LAK on r²SCAN geometries predicts that an O atom (bonded to 2 Ga and 1 Zn; 2.56 Å from the defect) at interstitial H (charge +1; as a hydroxyl; nearest metals Ga at 2.3 Å, Ga at 2.7 Å, In at 2.8 Å, Zn at 2.9 Å and In at 3.0 Å) in amorphous InGaZnO<sub>4</sub> generated with a cooling rate of 3 K/ps (remark: such values missed their lab check; a learned potential made the glass; includes a lasting rearrangement of the glass) has a quadrupole coupling C_Q of ¹⁷O of 4.30 MHz.